RhPt (space group R-3m) / DFT (r2SCAN) (remark: +2.30 eV on another face) / atomic oxygen adsorption energy minus CO adsorption energy from the r²SCAN meta-GGA 2.715 eV